Computed values

At the DFT-HSE06 level, wurtzite Al0.67Sc0.33N with Si on 12.5% of the cation sites and compensating vacancies on 4.17% of the cation sites (stress-free, one quasi-random Al24Sc16Si6N48 cell) (remark: the same calculation in r2SCAN+rVV10 missed its lab check) shows an optical permittivity perpendicular to c of 4.75 and an optical permittivity along c of 4.92.
According to DFT-r2SCAN, wurtzite AlN with Ca on 8.33% of the cation sites and Si on 8.33% of the cation sites ((0001) film at -1% biaxial strain, one quasi-random Al40Ca4Si4N48 cell) (remark: the same calculation in r2SCAN+rVV10 missed its lab check) has an optical permittivity perpendicular to c of 4.31 and an optical permittivity along c of 4.51.
According to DFT-PBEsol, wurtzite AlN with Mg on 8.33% of the cation sites and Ti on 8.33% of the cation sites (stress-free, one quasi-random Al40Mg4Ti4N48 cell) (remark: the same calculation in r2SCAN+rVV10 missed its lab check) has an optical permittivity perpendicular to c of 4.99 and an optical permittivity along c of 5.38.
According to DFT-r2SCAN, wurtzite AlN co-doped with Mg (4.17% of cation sites) and Ti (4.17% of cation sites) (stress-free, one quasi-random Al44Mg2Ti2N48 cell) (remark: the same calculation in r2SCAN+rVV10 missed its lab check) has an optical permittivity perpendicular to c of 4.35 and an optical permittivity along c of 4.58.
At the DFT-HSE06 level, wurtzite GaN doped with 8.33% Nd on the cation sites (stress-free, one quasi-random Ga44Nd4N48 cell) (remark: the same calculation in r2SCAN+rVV10 missed its lab check) shows an optical permittivity perpendicular to c of 5.38 and an optical permittivity along c of 5.50.
According to DFT-r2SCAN, wurtzite GaN doped with 12.5% B on the cation sites (stress-free, one quasi-random Ga42B6N48 cell) (remark: the same calculation in r2SCAN+rVV10 missed its lab check) has an optical permittivity perpendicular to c of 5.35 and an optical permittivity along c of 5.54.
At the r2SCAN+rVV10 level, wurtzite Al0.67Sc0.33N doped with 16.7% B on the cation sites ((0001) film at -1% biaxial strain, one quasi-random Al24Sc16B8N48 cell) (remark: this method missed its lab check) shows an optical permittivity perpendicular to c of 5.30 and an optical permittivity along c of 5.38.
At the DFT (LDA) level, wurtzite Al0.67Sc0.33N co-doped with Zn (2.08% of cation sites) and Ti (2.08% of cation sites) (stress-free, one quasi-random Al30Sc16TiZnN48 cell) (remark: the same calculation in r2SCAN+rVV10 missed its lab check) shows an optical permittivity perpendicular to c of 5.50 and an optical permittivity along c of 5.86.